First-principles data

Formula	Space group	Method	Lattice parameter along the a axis [Å]	Lattice parameter c [Å]
GeTe<sub>2</sub>	I-42d, No. 122	DFT-PBEsol	5.831	11.17
intermetallic GaAl<sub>5</sub>	P-6m2, No. 187	DFT (r2SCAN)	2.831	14.02